Simulation summary

We ran r2SCAN meta-GGA on Fe on Ga's site next to Si on Ga's site in β-Ga2O3 [C2/m] (in its lowest form at each charge) (remark: the pair may not be bound; the supercell may bias an open shell's anisotropy; not checked against measurements) and found that its slope of the formation energy with tensile biaxial strain in the (001) plane (charge +2, Fermi level at the valence band top) is 89 meV/% and its slope of the formation energy with tensile strain under uniaxial stress along [100] (charge +2, Fermi level at the valence band top) is 38 meV/%.